1. hexagonal Ge3Sb2O9 (#176): DFT (r2SCAN) calculated energy gap 3.70 eV